First-principles data

According to r2SCAN+rVV10 with HSE06 band edges, the monoclinic HfTe3 (001)/aragonite-type NdBO3 (011) interface (remark: this method failed a lab check: a barrier's change between two metals on one substrate; 4f levels left out) has an electron barrier of 5.17 eV and a hole barrier of 1.26 eV.

At the r2SCAN+rVV10 with HSE06 band edges level, the cubic PrB6 (111)/trigonal GeO2 (10-10) interface (remark: this method failed a lab check: a barrier's change between two metals on one substrate; 4f levels left out) shows an electron barrier of 1.03 eV and a hole barrier of 4.40 eV.

At the r2SCAN+rVV10 with HSE06 band edges level, monolayer ZrSe3 on Sc(10-10) (remark: the sheet didn't stay whole; this method failed a lab check: a barrier's change between two contacts, against spectra) shows an electron barrier of 0.0498 eV and a hole barrier of 1.17 eV.

According to r2SCAN+rVV10 with HSE06 band edges, Pm-3m Sr3SnO(110) on Pnma K2SO4(010) (remark: this method failed a lab check: a barrier's change between two metals on one substrate) has an electron barrier of 1.42 eV and a hole barrier of 6.17 eV.

According to r2SCAN with hybrid band edges, amorphous Y0.8Sm0.2O1.5 on GaN (remark: a learned potential made the glass; this method failed a lab check: barrier for electrons; 4f levels left out) has an electron barrier of 1.33 eV.

According to r2SCAN+rVV10 with HSE06 band edges, the trigonal Ti2O (0001)/SiO2 (101) [P41212] interface (remark: this method failed a lab check: a barrier's change between two metals on one substrate) has an electron barrier of 2.05 eV and a hole barrier of 5.50 eV.

At the r2SCAN with HSE06 band edges level, ZrN deposited on Ga2AsSb (001) (remark: this method failed a lab check: a barrier's change between two contacts on one III–V crystal; this method failed a lab check: a barrier's change between two nitrides or other such compounds on Si or Ge) shows an electron barrier of 0.329 eV and a hole barrier of 0.0829 eV.

According to r2SCAN+rVV10 with HSE06 band edges, the rhombohedral Y2C (10-14)/tetragonal AlInAs2 (001) [zincblende (100)] interface (remark: this method failed a lab check: a barrier's change between two metals on one substrate) has an electron barrier of 0.701 eV and a hole barrier of 0.697 eV.

At the r2SCAN+rVV10 with HSE06 band edges level, Cd (0001)/1L HfSe2 (remark: this method failed a lab check: a barrier's change between two contacts, against spectra) shows an electron barrier of 0.199 eV and a hole barrier of 0.938 eV.

According to r2SCAN+rVV10 with HSE06 band edges, the tetragonal NbAs (101)/cubic ScNiSb (110) interface (remark: this method failed a lab check: a barrier's change between two metals on one substrate) has an electron barrier of 0.324 eV and a hole barrier of 0.0363 eV.

According to r2SCAN+rVV10 with HSE06 band edges, Pm-3m TiTc(110) on Fm-3m MgO(100) (remark: this method failed a lab check: a barrier's change between two metals on one substrate) has an electron barrier of 2.93 eV and a hole barrier of 3.76 eV.

At the r2SCAN+rVV10 with HSE06 band edges level, the D03 Fe3Si (100)/cubic ZnGa2O4 (100) interface (remark: this method failed a lab check: a barrier's change between two metals on one substrate) shows an electron barrier of 0.792 eV and a hole barrier of 3.63 eV.